Computed values

Formula & Space group & Case & Method & Remark & Result \\
\hline
Mg$_{2}$BaP$_{2}$ & Pnma, No. 62 & - & HSE06 & - & net magnetic moment μ 0.00 μB/atom \\
CaCu3Al2 & Cmmm & (110) surface & RPBE & on the CaAl side of (110), next to Al, Ca and Cu & DFT-RPBE energy of side-by-side N$_{2}$ dissociation products -0.49 eV \\